DFT results

PET-OMat-S (machine-learned potential) predicts that AlNaSe2 (P-3m1) has a bulk modulus K of 47 GPa.
r2SCAN+rVV10 predicts that V6N2O (P-31m) has an average DOS within approximately ±0.2 eV of the Fermi level of 0.718 states/eV per atom.
DFT-PBEsol predicts that AuBa2P (R-3m) has a computed band-gap energy of 0.59 eV.
DFT-r2SCAN predicts that K2NaLiZn2O4 (Cm) has a static k value of 10.3.
DFT-r2SCAN gives CuFr5O2Te (P4/mmm) (ε_biax = -3% in the (110) plane, all other strains zero) a computed direct band gap of 0.607 eV.
DFT-r2SCAN predicts that wurtzite magnesium selenide (P63mc) (remark: without LO-TO splitting) has a highest phonon wavenumber at q = 0 (without LO–TO splitting) of 296 cm^-1.
DFT-r2SCAN gives Ca2PtAuP2 (P-6m2) a volume of 20.4 Å^3/atom.
DFT-HSE06 gives SnZn2Se4 (I-4) (under an applied pressure of 6 GPa) a computed direct band gap of 1.871 eV.
SevenNet-0 (machine-learned potential) gives RuMgO4 (Pnc2) a VRH shear modulus G of 48.40 GPa, a Young's modulus (Voigt–Reuss–Hill average) of 125.8 GPa, a Poisson's ratio from the Hill-averaged bulk and shear moduli of 0.300, a longitudinal wave velocity of the polycrystalline aggregate of 5.973 km s⁻¹, an isotropic aggregate VS of 3.195 km s⁻¹ and a Debye temperature ΘD from the average sound velocity of 476.9 K.
DFT (LDA) predicts that Ag2LaMg (R-3m) has a computed band-gap energy of 0.00 eV.
DFT-r2SCAN gives ordered InP0.5Sb0.5 (C2/m) a min. optical phonon freq. at Γ (imag. as negative) of 76.66 cm^-1.
HSE12+SOC predicts that Cs2KRbPt2C4 (Cm) (remark: doubtful) has a direction-averaged hole mass mh (harmonic mean) of 0.485 m_e.